Computed values

## Mg2SeS [P-4m2], uniaxial [100] strain of -2%
PBEsol+D3(BJ) results
volume: 23.4 Å³ per atom

## Ca2H3Br [P-3m1], uniaxial [0001] strain of +1.6%
PET-OMat-S (machine-learned potential) results
volume: 15.5 Å³ per atom

## Sn6Si3C [R3m]
PET-MAD-S 1.6 (machine-learned potential) results
elastic constant C44: 23.24 GPa
Poisson's ratio (Hill average): 0.306
Vickers hardness (empirical estimate): 3.853 GPa
longitudinal speed of sound in a polycrystal: 4.247 km/s
transverse speed of sound in a polycrystal: 2.245 km/s
elastic Debye temperature: 250.6 K

## GeO [Pnma]
r2SCAN+rVV10 results
density: 4.803 g/cm³
mean distance to the nearest neighbour: 1.920 Å
lattice constant a: 8.947 Å
lattice constant b: 2.980 Å
lattice constant c: 4.597 Å
mean distance from the Ge site to its 3 nearest neighbours: 1.935 Å

## hexagonal Mn3Sn [P63/mmc]
r²SCAN results
transverse speed of sound in a polycrystal: 2.764 km/s
elastic Debye temperature: 354.9 K

## PTlF6 [R-3]
TASK results
hole mass (harmonic mean over directions): 5.175 m_e

## SmCoSi [P4/nmm]
PET-OMat-S (machine-learned potential) results
volume: 18.5 Å³ per atom

## CO2 [P4_2/mnm], P41212 starting geometry
HISS results
theoretical band gap: 9.46 eV

## Al2Se3 [Imm2]
GLLB-SC results
hole mass (harmonic mean over directions): 0.972 m_e

## ScSiGe [Cmcm], at the lattice parameters of ScAlGe
r2SCAN+rVV10 results
theoretical band gap: 0.00 eV

## Y3Pt3Sn [Cmcm]
MACE-MPA-0 (machine-learned potential) results
shear modulus (Hill average): 22.24 GPa
Young's modulus (Hill average): 61.46 GPa
Poisson's ratio (Hill average): 0.382
longitudinal speed of sound in a polycrystal: 3.403 km/s
transverse speed of sound in a polycrystal: 1.489 km/s
elastic Debye temperature: 176.1 K

## GePb2C2Sn [I-4m2]
r²SCAN results
formation energy: 0.96 eV per atom

## Li2SnGeS4 [Cm]
HSE06 results
volume: 21.6 Å³ per atom

## Hf2RhZn3 [P4mm]
PET-MAD-S 1.6 (machine-learned potential) results
elastic constant C44: 60.33 GPa
Poisson's ratio (Hill average): 0.326
longitudinal speed of sound in a polycrystal: 3.955 km/s
transverse speed of sound in a polycrystal: 2.009 km/s
elastic Debye temperature: 263.9 K

## GeSi5 [C222], (001) in-plane biaxial strain of +1.5%
GFN1-xTB (tight binding) results
volume: 22.7 Å³ per atom

## In4AlP4Sb [R3m]
mBEEF results
remark: doubtful: the cell isn't fully relaxed
formation energy: -0.30 eV per atom

## NiAgRu6 [P2/m]
MACE-MPA-0 (machine-learned potential) results
lowest optical phonon at the zone centre (negative if imaginary): 64.25 cm⁻¹

## Hf4ZrS10 [P-3m1]
HSE06 results
remark: doubtful: it includes the strain energy of another functional's geometry
formation energy: -1.73 eV per atom

## CoCrCl6 [R-3]
AM05 results
remark: doubtful: the run may have ended in a false, metastable or unconverged electronic or spin state
density of states within about 0.2 eV of the Fermi level: 1.089 states/eV per atom
spin polarisation near the Fermi level: 16.26 %
largest spin moment on one atom: 2.356 μB

## Cd2HgSeTe2 [Imm2]
r2SCAN+SOC results
volume: 26.6 Å³ per atom

## TaNbW2Co8 [P3m1]
r²SCAN results
volume: 12.0 Å³ per atom

## C22H32Te4 [P-1]
rVV10 results
theoretical band gap: 0.22 eV

## In4Al2P5As [P3m1], (0001) in-plane biaxial strain of -1.6%
r²SCAN results
hole mass (harmonic mean over directions): 0.276 m_e
energy relative to the unstrained cell: 6.241 meV/atom
mean in-plane stress, positive in tension: -2.606 GPa

## CaYPd4Si2P2 [P4mm], uniaxial [110] strain of +2%
GGA-PBEsol results
theoretical band gap: 0.00 eV

## Zr3Ti3N [P1], at 3 GPa
r²SCAN results
longest distance from Zr to its first shell of neighbours: 2.246 Å
change in volume: -2.367 %

## TaTiMn4B2 [Amm2], uniaxial [100] strain of +1.6%
GGA-PBEsol results
volume: 10.6 Å³ per atom

## Fe2Co2Pd3 [R3m]
HSE06 results
magnetic moment: 1.65 μB per atom

## CuGa2PS2 [I-4m2], under uniaxial strain of +4.5% in the [001] direction, other dimensions fixed
HSE06 results
electron effective mass: 0.18 electron masses

## Ba7Y3O2 [Cmmm]
HSE06 results
theoretical band gap: 0.00 eV

## AgNi3Cu2 [P-3m1]
r²SCAN results
formation energy: 0.18 eV per atom

## LiAu4 [Immm]
HSE06 results
theoretical band gap: 0.00 eV

## CdSiP2 [I-42d], uniaxial [110] strain of -2.4%
GGA-PBEsol results
theoretical band gap: 1.33 eV
observed: unstrained CdSiP2 (I-42d): band gap = 2.25 eV